Sc3BBi (Pm-3m)
functional: r²SCAN+rVV10
density of states N(E) averaged over approximately EF ± 0.2 eV: 0.515 states/eV per atom

CaYAsS (P4/mmm)
functional: rev-vdW-DF2
density of states N(E) averaged over approximately EF ± 0.2 eV: 0.030 states/eV per atom
shear modulus (VRH average): 49.98 GPa
polycrystalline Young's modulus (Hill): 121.0 GPa
second-order elastic constant C11: 131.9 GPa
second-order elastic constant C12: 58.46 GPa
second-order elastic constant C13: 21.95 GPa

Ga4Ag3 (Amm2)
functional: PBE
calculated bandgap energy: 0.00 eV

Ca4CSI2 (C2/m)
functional: PBE
lowest zone-centre optic mode frequency (negative when imaginary): 60.16 cm-1